DFT results

Compound & Symmetry & Case & Method & Remark & Result \\
\hline
Rh7Ni & Immm & - & PET-OMat-S (machine-learned potential) & - & volume 14 Å³ per atom \\
Mg₂Pt₆B & #225 & - & optB86b-vdW & - & electronic density of states near the Fermi level (within about 0.4 eV) 0.504 states/eV per atom \\
IrCu2O5 & C2/c & S substituting for O (2-fold site), 1 in 30 & GGA-PBEsol & - & substitutional energy 2.0 eV \\
Pt2Se3Te & P1 & neutral Pt vacancy (next to 4 Se and 2 Te), 36-atom cell, from the pure elements & HSE06+D3(BJ) & doubtful: it includes the strain energy of another functional's geometry & formation energy 3.1 eV \\
V₃Mo₂Pd & #123 & (110) face, d_slab = 8.7 Å & HSE & - & work function Φ 4.6 eV \\
LaIr & #194 & Y incorporated on the La sublattice, 1/16 substitution & HSE & - & substitutional energy 0.0 eV \\
CdMn₂Br₆ & #12 & - & rev-vdW-DF2 & - & calculated band gap 1.5 eV \\
W₃ReS₄Se₄ & #25 & neutral vacancy on the S sublattice (next to 1 Re and 2 W), 24-atom cell, chemical potentials of the pure elements & PET-OMat-S (machine-learned potential) & doubtful: it includes the strain energy of another functional's geometry & formation energy 2.2 eV \\
ScFeCo₂Sb₂ & #31 & Pt incorporated on the Fe sublattice, 1/4 substitution & TASK & - & electronic density of states near the Fermi level (within about 0.4 eV) 0.493 states/eV per atom; spin polarization ratio near the Fermi energy 15.75 %; net magnetic moment of the simulation cell (spin only) 11.03 μB; largest atomic spin magnetic moment 3.318 μB \\
Mo2Si & I4/mcm & Nb substituting for Mo, 1 in 16 & r²SCAN & - & substitutional energy -0.5 eV \\
Y4GaAu3 & Cm & - & PET-OMAD-S (machine-learned potential) & doubtful: the cell and its end members may not have kept one structure & ΔE_mix vs. Cmcm YGa and Cmcm YAu 21.09 meV per atom \\
CaLaCuGa & #216 & (110) face, d_slab = 5.1 Å & HSE12s & - & calculated band gap 0.0 eV \\